Computed values

orthorhombic YInO3 in Pna2_1 by AM05 => electron effective mass 0.38 m₀
monoclinic CsRbThSrS4 in P2/m by DFT-PBEsol => ΔH_f -1.8 eV/atom
stannite-type Cu2CdSnSe4, +1.5% strain applied along the [001] axis by DFT-PBEsol => energy difference ΔE with respect to the unstrained lattice 0.613 meV atom⁻¹, uniaxial stress (tension positive) 0.562 GPa
Au2TiAl in P4/mmm by MS1 => total magnetic moment per atom 0.3 Bohr magnetons per atom
tetragonal CaAl3Au4 in P4/mmm by DFT-HSE06 => ΔH_f -0.4 eV/atom
orthorhombic perovskite LaYO3, under biaxial strain of +1.2% in the (001) plane by DFT-r2SCAN => maximum first-shell Y–neighbour separation r_max 2.315 angstrom, ε_zz (z normal to the (001) plane) -1.039 %
trigonal NiPtSb2 in P-3m1 by SevenNet-0 (machine-learned potential) => bulk modulus B_0 123 GPa
monoclinic Li4S3OH4 in Pm by DFT-r2SCAN => hole effective mass (harmonic mean over directions) 0.945 m₀, maximum zone-centre vibrational frequency of the computational cell 3719 cm^-1
cubic AuRhCuZn in F-43m by DFT-r2SCAN => D(E) averaged from about 0.2 eV below to about 0.2 eV above E_F 0.202 states/eV per atom, ⟨v_F⟩ 8.612 10⁵ m/s, free-carrier plasma energy averaged over all directions 5.439 eV, ρ × λ (directional average) 14.84 10⁻¹⁶ Ω m²
trigonal SnSeTe in P-3m1 by rVV10 => D(E) averaged from about 0.2 eV below to about 0.2 eV above E_F 0.658 states/eV per atom
cubic Ru2Si in Fm-3m by DFT (LDA) => atomic volume 14 Å³ per atom
tetragonal ordered Sn0.8Ge0.1Si0.1 in I-4 by DFT-PBEsol => D(E) averaged from about 0.4 eV below to about 0.4 eV above E_F 0.068 states/eV per atom, isotropic shear modulus μ (Hill approximation) 26.05 GPa, polycrystalline Young's modulus (Hill) 65.92 GPa, C11 76.69 GPa, C12 28.97 GPa, C13 34.55 GPa